Calculated properties

## TaSi (I41md)
HSE06 hybrid DFT results
density of states within about 0.2 eV of the Fermi level: 0.655 states/eV per atom
mean Fermi velocity: 2.870 10⁵ m/s

## AlIn6As7 (I-4m2), in the unit cell of In6AlP7
HSE06 hybrid DFT results
theoretical band gap: 1.26 eV